{"compound": "cubic HfTaFe4", "space_group": "#216", "system": "double counting: fixed, kelvin: 600", "method": "PBEsol+DMFT at 600 K with a fixed double counting, paramagnetic", "energy gap from paramagnetic DMFT [eV]": 0.0, "DMFT mass enhancement": 2.0, "electronic specific heat coefficient γ per formula unit from dynamical mean-field theory [mJ/(mol K²)]": 59.2, "largest long-lived local moment along one axis in paramagnetic DMFT [μ_B]": 0.8, "largest single-axis instantaneous local moment from dynamical mean-field theory [μ_B]": 1.99}
{"compound": "tetragonal Ni2Pd2Be", "space_group": "#139", "system": "double counting: fixed, kelvin: 600", "method": "PBEsol+DMFT at 600 K with a fixed double counting, paramagnetic", "energy gap from paramagnetic DMFT [eV]": 0.0, "DMFT mass enhancement": 2.2, "electronic specific heat coefficient γ per formula unit from dynamical mean-field theory [mJ/(mol K²)]": 48.2, "largest long-lived local moment along one axis in paramagnetic DMFT [μ_B]": 0.4, "largest single-axis instantaneous local moment from dynamical mean-field theory [μ_B]": 1.03}